Calculated properties

According to a mean-field microkinetic model on r2SCAN+rVV10//rev-vdW-DF2 (worse than guessing on published processes), rhodium deposition on Rh(111) via successive Rh(EtCp)(chd) and H2O2 thermal ALD half-cycles (doses: 10 Pa for 2 s then 100 Pa for 10 s, with 5 s purges, chd: 1,3-cyclohexadiene) (remark: this model missed its lab check; depends on steps whose barriers are unknown; the model has no sink for the precursor's carbon, so any that stays limits growth; the slab's lower magnetic state isn't used; self-limited growth) has a net Rh growth per cycle (300 °C) of 2.8 atoms/nm² and a net Rh growth per cycle (400 °C) of 2.2 atoms/nm².